First-principles data

| Crystal | Symmetry | Case | Theory | Remark | Result |
|---|---|---|---|---|---|
| KClF₆ | #148 | uniaxial strain ε = +0.75% along [11-20] | r2SCAN | - | lowest optical phonon frequency at Γ (imaginary shown as negative) 63.49 cm⁻¹; average electronic part of the relative permittivity 2.468; mean long-wavelength refractive index 1.571 |
| VS2 | R3m | -3.6% uniaxial strain along [1-100] | HSE06+D3(BJ) | - | lowest optical phonon frequency at Γ (imaginary shown as negative) 239.8 cm⁻¹ |
| AlSc₃O₆ | #148 | - | r2SCAN+D3(BJ) | - | lowest optical phonon frequency at Γ (imaginary shown as negative) 175.4 cm⁻¹; average electronic part of the relative permittivity 4.007; mean long-wavelength refractive index 2.002; Δn (ne − no) -0.013 |
| alpha-IrV | #65 | uniaxial strain ε = -0.5% along [100] | HSEsol | - | lowest optical phonon frequency at Γ (imaginary shown as negative) 133.6 cm⁻¹ |
| Cu₂GeSSe₂ | #36 | under biaxial strain of +1.2% in the (010) plane | MACE-MPA-0 (machine-learned potential) | - | lowest optical phonon frequency at Γ (imaginary shown as negative) 47.72 cm⁻¹ |
| PdNa₂O₃ | #12 | - | r2SCAN+D3(BJ)-ATM | - | lowest optical phonon frequency at Γ (imaginary shown as negative) 147.9 cm⁻¹; average electronic part of the relative permittivity 5.550; mean long-wavelength refractive index 2.356 |
| Sn7C | Pmm2 | -0.75% uniaxial strain along [001] | PBEsol | - | lowest optical phonon frequency at Γ (imaginary shown as negative) 31.29 cm⁻¹ |
| ZnCuAs | #186 | under biaxial strain of +2.4% in the (11-20) plane | PBEsol | - | lowest optical phonon frequency at Γ (imaginary shown as negative) 31.51 cm⁻¹ |
| AgLaCaSeTe₂ | #63 | using the SrLaAgSeTe₂ cell parameters | PET-OMat-S (machine-learned potential) | - | lowest optical phonon frequency at Γ (imaginary shown as negative) 38.30 cm⁻¹ |
| Ba3CaFe2Se9 | P3m1 | - | PBEsol | not the ground state | lowest optical phonon frequency at Γ (imaginary shown as negative) -76.17 cm⁻¹ |
| TaAgAl | Imma | - | HSE06 | - | lowest optical phonon frequency at Γ (imaginary shown as negative) 44.13 cm⁻¹ |
| Mg2Y3Zn | P-3m1 | - | HSE06 | - | lowest optical phonon frequency at Γ (imaginary shown as negative) 78.54 cm⁻¹ |